Calculated properties

We ran HSE06 on copper replacing indium in bixbyite diindium trioxide [Ia3̄, #206] (charge +1, spin 3/2, on the In site with 6 O at a mean 2.18 Å, about C1 symmetry, nucleus: O with 1 Cu at 2.02 Å and 2 In at 2.26 to 2.37 Å, 2.02 Å from the atom with the most spin) (remark: the ground state is unsure) and found that its ¹⁷O HFC principal value A_ii (lowest in magnitude) is -1.68 MHz, its ¹⁷O A-tensor eigenvalue of intermediate magnitude is 17.5 MHz, its ¹⁷O principal hyperfine coupling constant (largest in magnitude) is -99.0 MHz and its core contribution to the ¹⁷O Fermi contact term is 38.7 MHz.
We ran ωB97M-V//ωB97X-D3(BJ) on gaseous ZrO2 (name: zirconium dioxide) and found that its adiabatic IP is 8.98 eV.
When gaseous SiMe2(NMe2)2 (name: bis(dimethylamino)dimethylsilane) is calculated with r2SCAN-D4//ωB97X-D3(BJ) (remark: not checked against measurements), the ionisation energy (vertical) is 7.30 eV and the adiabatic IP is 6.81 eV.
When the 4-formula-unit SrTiO₃ perovskite supercell with 3 Ba substituted for Sr (lowest arrangement found, (001) film at -3% biaxial strain, space group P4mm, pseudocubic axes a ≤ b) is calculated with PBEsol (remark: not checked against measurements; for one orientation of the dopants; the cell is polar, so this may be a frozen ferroelectric's response; omits the quantum motion that keeps real SrTiO3 non-polar; includes local shifts around the defects), the point-charge polarization with formal ionic charges is 32.9 μC/cm².
We ran scalar-relativistic r2SCAN on the molybdenum–silver neutral-atom pair in isolation (lowest electronic state found, spin-unrestricted) and found that its number of excess majority-spin electrons at a distance of 1.3 Å is 3, its number of excess majority-spin electrons at a distance of 1.4 Å is 3, its number of excess majority-spin electrons at a distance of 1.5 Å is 5, its number of excess majority-spin electrons at a distance of 1.6 Å is 5, its number of excess majority-spin electrons at a distance of 1.8 Å is 5 and its number of excess majority-spin electrons at a distance of 2 Å is 5.
When the gas-phase dissociation InMe(OH) → In(OH) + CH3 is calculated with ωB97M-V//ωB97X-D3(BJ) (remark: not checked against measurements), the 0 K bond dissociation energy is 0.66 eV.
We ran PBEsol ΔSCF on r2SCAN+rVV10 geometries on an N atom (in a molecule with no bond to the surface; bonded to 2 C; accepting an H bond from O) of intact adsorbed 1,2,4-triazole on α-cristobalite SiO2(101) with 4.9 single silanols per nm² (coverage 0.61 per nm²) (remark: its lab check passed, but had no case like this) and found that its binding energy E_b of the nitrogen 1s level with respect to the vacuum level of the surface without adsorbates (calibrated to one measured line) is 405.53 eV.
When the gas-phase dissociation TiCpH3 → TiH3 + Cp is calculated with ωB97M-V//ωB97X-D3(BJ) (remark: not checked against measurements; unsure, as CCSD(T) disagrees), the 0 K bond dissociation energy is 3.80 eV.
We ran HSE06 on r2SCAN geometries on a Ga atom (bonded to 5 O at 1.92 to 2.01 Å) in a-InGaZnO₄ cooled at a rate of 3 × 10¹² K/s (defect-free, quenched sample 2) (remark: such values missed their lab check; a learned potential made the glass) and found that its ⁷¹Ga quadrupole coupling C_Q (eQV_zz/h) is 30.3 MHz.
We ran HSE06-D3(BJ)//r2SCAN+rVV10 on the reaction Zr* + 4 F* + CH4(g) → Zr vacancy + ZrF3(CH3)(g) + HF(g) at a top Zr atom (originally bonded to already come out onto the surface, 6.4 Å from its site, and has 6 F) on fluorinated monoclinic ZrO2(-111), with 18.0 F per nm² (in a rebuilt form of the surface, 1.33 nm² cell) (remark: r2SCAN+rVV10 missed its lab check on which materials etch; the surface has many rebuilt forms, and lower ones may exist; the surface is metastable, as it has a lower form) and found that its overall reaction energy, normalized per atom removed is 4.72 eV.
We ran transition-state theory on rev-vdW-DF2//r2SCAN+rVV10 on tricarbonyl(trimethylenemethane)ruthenium adsorbed on a full inhibitor layer of 3-hexyne (bound by hexyne + H* → C6H11*; 2.5 per nm²), less one molecule per cell, on amorphous HfO₂ film surface with an areal OH density of 6.7/nm² (1.19 nm² cell) (remark: not checked against measurements; one patch of a glass that a learned potential made; with estimated vibrations) and found that its activation energy of non-dissociative desorption at 250 °C (Arrhenius) is 0.57 eV, its log10 of the molecular desorption rate constant in s⁻¹ at 150 °C is 10.7, its log10 of the molecular desorption rate constant in s⁻¹ at 250 °C is 12.0 and its log10 of the molecular desorption rate constant in s⁻¹ at 350 °C is 12.9.
We ran r²SCAN on elemental tantalum [Im3̄m, #229] (in biaxial tension in (100), equal strains in the plane, free along its normal) (remark: not checked against measurements; the functionals may not fail in the same way) and found that its first-peak true stress of the perfect crystal in biaxial tension is 6.43 GPa, its in-plane equibiaxial strain ΔL/L_0 at the stress peak is 3.5 % and its σ_ideal/M_biaxial is 0.028.